First-principles data

Q: What does MACE-MPA-0 (machine-learned potential) give for a neutral Ge vacancy (site 1 of 2) in a sheet of SnGeSe2 (32-atom cell, from the pure elements)?
A: The formation energy E_f is 0.44 eV.

Task: estimate the r2SCAN meta-GGA result for Br_F (3-fold site) in Na2CrF4 [P21/c] (on 1 of 16 sublattice sites).
Answer: total magnetic moment per cell 16 μ_B and maximum spin magnetic moment on a single atom 3.292 μ_B

Q: What does r2SCAN meta-GGA give for ZrTi2MoGe8 [C222]?
A: The mass per unit volume is 7.370 g cm⁻³, the mean nearest-neighbour distance is 2.627 Å, the unit-cell parameter a is 8.706 Å, the b lattice parameter is 8.859 Å, the c lattice constant is 5.048 Å and the avg. distance from Zr to its 10 NNs is 2.849 Å.

Task: estimate the MS1 result for the (010) facet of Y2ScIn3Se6 [C2/m] (film thickness 18.0 Å).
Answer: IP 3.72 eV

Task: estimate the rMS-RPBEl result for Li substituting for Pd (site 2 of 2) in WPd3 [I4/mmm] (6.67% Li).
Answer: density of states within about 0.4 eV of the Fermi energy 0.641 states/eV per atom

Q: What does HSE06 hybrid DFT give for In4AlN5 [Cm]?
A: The unit-cell parameter a is 11.39 Å, the b lattice parameter is 3.424 Å, the c lattice constant is 8.424 Å, the mass per unit volume is 6.461 g cm⁻³, the mean nearest-neighbour distance is 2.049 Å and the conventional unit cell angle β is 119.5 degrees.

Task: estimate the r2SCAN meta-GGA result for the (110) facet of Sc5Co4Ga [P4/mmm] (film thickness 4.4 Å).
Answer: calculated energy band gap 0.00 eV

Task: estimate the HSE06 hybrid DFT result for v_Zn^0 (site 1 of 2) in Cd3Zn2SeTe4 [R3m] (40-atom supercell, referenced to the pure elements) (remark: doubtful: it includes the strain energy of another functional's geometry).
Answer: formation energy E_f 3.24 eV

Q: What does SOGGA give for the (101) facet of FeNi5 [P4/mmm] (film thickness 11.9 Å)?
A: The calculated energy band gap is 0.00 eV.

Task: estimate the DFT (PBEsol) result for BaInTeO6 [P312].
Answer: enthalpy of formation -1.58 eV per atom

Q: What does HISS+SOC give for the (11-20) facet of CdZn4S2Te3 [R3m] (film thickness 8.3 Å)?
A: The calculated smallest valence-to-conduction band gap at the same k-point is 2.779 eV.

Task: estimate the DFT (PBEsol) result for As_Te (next to 1 V and 2 Zr) in a sheet of ZrVTe4 (on 1 of 24 sublattice sites) (remark: doubtful).
Answer: E_vac − E_F 4.85 eV